| Compound | Space group | Method | Remark | Average volume per atom [Å³/atom] |
|---|---|---|---|---|
| Sc₈Te₅S₃Se₂ | P1 | MACE-MPA-0 (machine-learned potential) | - | 24.2 |
| Nb₄Ir₄Ga₂BiSb | I4̄ | PBE0 | - | 19.0 |
| Sn₂CdTe₃ | Fmmm | DFT (PBEsol) | - | 29.6 |
| Fe₅S₄ | I4/m | MACE-MPA-0 (machine-learned potential) | - | 13.0 |
| ZrTiAs | I4/mmm | r2SCAN+SOC | - | 17.7 |
| monoclinic copper germanium sulphide | - | DFT (PBEsol) | - | 18.1 |
| Ta₃WMo₄Ru₄Pt₄ | Immm | DFT (PBEsol) | - | 15.0 |
| Ti₃Bi | I4/mcm | r2SCAN meta-GGA | - | 19.2 |
| CuGaSn | R-3m | r2SCAN meta-GGA | - | 19.0 |
| Pb₅Se₄Te | Immm | r2SCAN meta-GGA | - | 30.6 |
| Ti₂CoNi₃Al₁₀ | Amm2 | EAM (force field) | doubtful: it relaxed to a cell whose proportions differ from the given one's by over 8% | 15.5 |
| MoSe3 | Cmcm | BEEF-vdW | - | 26.3 |
| Ag₅Cu₄ | Fmm2 | MACE-MPA-0 (machine-learned potential) | - | 15.4 |
| RbKSb₂S₄ | C2 | MACE-MPA-0 (machine-learned potential) | - | 33.2 |
| Pt₆Cu₅Sb | Immm | DFT (PBEsol) | - | 13.9 |
| inverse Heusler Mn2CoSi | F-43m | PET-OMat-S (machine-learned potential) | - | 11.1 |
| In2AlP3 | Cmc21 | HSE06 hybrid DFT | - | 23.8 |
| TaNi3Pd3Al | Fmm2 | EAM (force field) | - | 14.0 |
| CuZrP2 | P4/nmm | DFT (PBEsol) | - | 14.6 |
| MoWIr₄Al₂ | P4/mmm | PET-MAD-S 1.6 (machine-learned potential) | - | 14.2 |
| Pd₃Rh₄PtAg₄ | Cm | BEEF-vdW | - | 16.1 |
| BaSr₂Mg₃O₆ | C2 | HSEsol | - | 15.4 |
| ScAlAs₂S₈ | P4̄ | r2SCAN+D3(BJ)-ATM | - | 24.8 |
| HfTi₃C₂As₂ | P3m1 | DFT (PBEsol) | - | 13.5 |